S_O in baddeleyite-type HfO2 (charge -1, spin 1/2, on the O site with 3 Hf at a mean 2.08 Å, about C1 symmetry, nucleus: O with 3 Hf at 2.02 to 2.15 Å, 2.15 Å from the atom with the most spin) was studied in PBEsol on HSE06 geometries, where its isotropic ¹⁷O hyperfine coupling a equals -1.38 MHz, its axial ¹⁷O hyperfine coupling b (A∥ = a + 2b) equals -1.76 MHz, its quadrupole coupling eQVzz/h of ¹⁷O equals 1.24 MHz and its net spin on the atom (in its Voronoi cell) equals 0.046 electrons.

a 3-layer-thick WSe2 nanosheet in AbA/BcB/CaC registry (stacking read from the bottom up, capitals denote anions, doped in a symmetric double-gate geometry, carrier temperature 300 K, ions clamped, steps taken as upper minus lower vacuum after extrapolating each to halfway between the outermost atomic planes) was studied in rev-vdW-DF2 (remark: the same calculation in r2SCAN+rVV10 missed its lab check), where its electrostatic potential step with 3×10¹³ holes per cm² equals -39.9 mV, its electrostatic potential step with 1×10¹³ holes per cm² equals -84.3 mV, its electrostatic potential step with 0.3×10¹³ holes per cm² equals -99.9 mV, its electrostatic potential step with no carriers equals -106.7 mV, its electrostatic potential step with 0.3×10¹³ electrons per cm² equals -96.6 mV and its electrostatic potential step with 1×10¹³ electrons per cm² equals -75.8 mV.

The reaction MoF6 → MoF6* (between the inhibitors) at a full inhibitor layer of aniline (bound by aniline → C6H6N* + ½ H2; 4.5 per nm²) on bare TiN(100) (1.78 nm² cell) was studied in rev-vdW-DF2//r²SCAN+rVV10 (remark: not checked against measurements; the adsorbed precursor is ionized, so this holds only at about one per cell; the top may be a constrained point on the way into the layer), where its activation barrier (from the adsorbed state) equals 1.71 eV.

An O atom (bonded to 4 Zn; 3.12 Å from the defect) at interstitial H (charge +1; as a hydroxyl; nearest metals Zn at 2.6 Å, Zn at 2.6 Å, In at 2.6 Å, Zn at 2.8 Å and Zn at 2.8 Å) in amorphous mixed oxide of indium, gallium and zinc in the atomic proportions 5:1:6 was studied in LAK on r²SCAN geometries (remark: such values missed their lab check; a learned potential made the glass; includes a lasting rearrangement of the glass), where its quadrupole coupling C_Q of ¹⁷O equals -3.67 MHz.

Al(acac)(CH3) adsorbed on Rh(211) (acac: acetylacetonate) was studied in RPBE//rev-vdW-DF2 (remark: the same calculation in rev-vdW-DF2 missed its lab check), where its formation energy (against Al(s), CH4(g), H2O(g) and H2(g)) equals 4.27 eV.

A surface Co atom (bonded to 7 Si, and to B of the adsorbate; 0.6 Å below the adsorbate-free surface's top heavy atom) beside intact adsorbed BCl3 on adsorbate-free (111) surface of CoSi2 with Si/Co/Si as its top three atomic layers (surface coverage 0.91 nm⁻²) was studied in PBEsol ΔSCF on r²SCAN+rVV10 geometries (remark: its lab check passed, but had no case like this; at best metastable, as a reacted form is lower), where its core-level Co 2p3/2 binding-energy shift (relative to the substrate's own line) equals 0.34 eV.

Nb (Im-3m, No. 229) was studied in r2SCAN (remark: not checked against measurements), where its bulk ballistic conductance per area at 300 K (along [111]) equals 1.85 ×10¹⁵ S/m².

Within r²SCAN ΔSCF on r²SCAN+rVV10 geometries, a C atom (in a molecule with no bond to the surface; bonded to 3 H and N; one of 6 alike) of intact adsorbed ZrCp(NMe2)3 on CH3-terminated amorphous SiO2 (4.1 Si-CH3 nm⁻²) (surface coverage 0.69 nm⁻²) (remark: not checked against measurements; one small patch, and a learned potential made the glass) is found to have a core-level C 1s binding-energy shift (relative to C bonded to 3 H and N in gaseous ZrCp(NMe2)3) of -0.85 eV, an initial-state part of the C 1s shift (relative to C bonded to 3 H and N in gaseous ZrCp(NMe2)3) of -0.08 eV and a final-state (screening) part of the C 1s shift (relative to C bonded to 3 H and N in gaseous ZrCp(NMe2)3) of -0.77 eV.

The reaction MoCl5 → MoCl4* + Cl* at a full inhibitor layer of 1-hexyne (bound by BuCCH → C6H9* + ½ H2; 5.9 per nm²), less one molecule per cell, on bare Mo(110) slab (A = 1.54 nm², P = 10 Pa) was studied in transition-state theory on optB88-vdW//r²SCAN+rVV10 (remark: not checked against measurements; from a constrained structure, not a true saddle; other bonds change too; the inhibitors move aside, over an unknown barrier; the rate leaves out the wait in a deeper state, so may be far too fast; the top may be a constrained point on the way into the layer; with estimated vibrations), where its log10 of the reverse rate constant in s⁻¹ (400 °C) equals 4.6.

HfCp2Cl2 adsorbed on bare Cu(111) (molecularly adsorbed at 1.14 per nm²) was studied in vdW-DF2 (remark: the same calculation in r2SCAN+rVV10 missed its lab check), where its adsorption energy (negative if bound) equals -0.64 eV.

the elementary step CCCC* + * → CCC* + C* on Ir(111) was studied in r²SCAN+rVV10//rev-vdW-DF2 (remark: not checked against measurements), where its reaction energy (each species adsorbed separately) equals -0.58 eV.

the gas-phase dissociative ionization e⁻ + TaMe3 → TaMe2⁺ + CH3 + 2 e⁻ was studied in PBE0-D3(BJ)//ωB97X-D3(BJ) (remark: not checked against measurements; a ground state's spin is unsure), where its thermochemical threshold energy at 0 K equals 9.57 eV.